{"formula": "CrVO4-type InPO4", "xc": "r²SCAN", "valence-band separation Ev1 − Ev2 [eV]": 0.00}
{"formula": "CsMg4AsP2", "sg": "P4/mmm, tetragonal", "xc": "r²SCAN+rVV10", "valence-band separation Ev1 − Ev2 [eV]": 0.09}
{"formula": "CaSeO3", "sg": "P21, monoclinic", "xc": "r²SCAN", "valence-band separation Ev1 − Ev2 [eV]": 0.19}
{"formula": "Cd4SeF6", "sg": "R-3m, rhombohedral", "xc": "r²SCAN", "valence-band separation Ev1 − Ev2 [eV]": 0.00}
{"formula": "Na3Ce2AgSe6", "sg": "C2/m, monoclinic", "xc": "r²SCAN+rVV10", "valence-band separation Ev1 − Ev2 [eV]": 0.00}
{"formula": "Rb2AlBr5", "sg": "I4mm, tetragonal", "xc": "r²SCAN+rVV10", "valence-band separation Ev1 − Ev2 [eV]": 0.17}
{"formula": "RbKNaBP2", "sg": "C2/m, monoclinic", "xc": "r²SCAN+rVV10", "valence-band separation Ev1 − Ev2 [eV]": 0.06}
{"formula": "RbKTiCl6", "sg": "P312, trigonal", "xc": "r²SCAN+rVV10", "valence-band separation Ev1 − Ev2 [eV]": 0.00}
{"formula": "Na2Ge(OH)6", "sg": "R-3, rhombohedral", "xc": "r²SCAN+rVV10", "valence-band separation Ev1 − Ev2 [eV]": 0.00}
{"formula": "AcPO4", "sg": "P21/c", "xc": "r²SCAN", "valence-band separation Ev1 − Ev2 [eV]": 0.00}
{"formula": "Fr2K5O2Cl3", "sg": "I4/mmm, tetragonal", "xc": "r²SCAN+rVV10", "valence-band separation Ev1 − Ev2 [eV]": 0.00}
{"formula": "C12H20O2", "sg": "P21, monoclinic", "xc": "r²SCAN+rVV10", "valence-band separation Ev1 − Ev2 [eV]": 0.01}
{"formula": "RbYGeS4", "sg": "P21/m, monoclinic", "xc": "r²SCAN+rVV10", "valence-band separation Ev1 − Ev2 [eV]": 0.31}
{"formula": "RbLiBeF4", "sg": "P63, hexagonal", "xc": "r²SCAN", "valence-band separation Ev1 − Ev2 [eV]": 0.00}
{"formula": "K2Zr(BO3)2", "sg": "R-3m, rhombohedral", "xc": "r²SCAN", "valence-band separation Ev1 − Ev2 [eV]": 0.30}
{"formula": "Al(H2PO2)3", "sg": "C2/c", "xc": "r²SCAN", "valence-band separation Ev1 − Ev2 [eV]": 0.00}